DFT results

| formula | theory | remark | thermodynamic threshold (T = 0 K) [eV] |
|---|---|---|---|
| the gas-phase dissociative electron attachment e⁻ + SiMe3(NCO) → SiMe3 + NCO⁻ | B2GP-PLYP-D3(BJ)//ωB97X-D3(BJ) | not checked against measurements | 1.86 |